Computed values

HSE06 on r²SCAN+rVV10 geometries gives layered hexagonal (held flat) Zn0.67Mg0.33O with Ga on 8.33% of the cation sites and compensating vacancies on 4.17% of the cation sites (stress-free, one quasi-random Zn26Mg16Ga4O48 cell) (remark: this method missed its lab check) a calculated E$_{gap}$ (counting any defect levels) of 3.28 eV.
HSE06 on r²SCAN+rVV10 geometries gives the polar Pca2₁ phase of HfO$_{2}$ with 6.25 cat.% Mg and compensating vacancies on 3.12% of O sites ((111) epitaxial film, 0% biaxial strain, alloy modeled by one Hf$_{30}$Mg$_{2}$O$_{62}$ SQS, polarization reversal of 32 formula units along the lowest path found without constraints) a calculated E$_{gap}$ (at the transition state) of 5.94 eV.
DFT (PBEsol) predicts that monoclinic Hf$_{0.25}$Zr$_{0.75}$O$_{2}$ (P21/c) alloyed with Ti at 3.12% of the metal sites (fully relaxed, single Zr$_{24}$Hf$_{7}$TiO$_{64}$ SQS) (remark: not checked against measurements) has a calculated E$_{gap}$ (counting any defect levels) of 3.01 eV.
HSE06 hybrid DFT gives monoclinic Hf$_{0.75}$Zr$_{0.25}$O$_{2}$, space group P21/c, doped with magnesium (6.25% of cation sites) and containing 3.12% compensating oxygen vacancies (fully relaxed, single Hf$_{23}$Zr$_{7}$Mg$_{2}$O$_{62}$ SQS) (remark: not checked against measurements) a calculated E$_{gap}$ (counting any defect levels) of 5.29 eV.